Task: estimate the r²SCAN result for the (0001) surface of Cu15O8 (copper oxide) in R-3m, rhombohedral (slab: large).
Answer: DFT-r2SCAN adsorption energy of atomic sulfur -0.57 eV

Q: What does r²SCAN give for a (11-22)-oriented NiAs-type CuSn surface in P6_3/mmc, hexagonal (slab: large)?
A: The DFT-r2SCAN adsorption energy of atomic sulfur is -0.73 eV.

Task: estimate the r²SCAN result for a (0001)-oriented intermetallic Ag37Bi2 surface in P-3, trigonal (slab: large).
Answer: DFT-r2SCAN adsorption energy of atomic sulfur 0.46 eV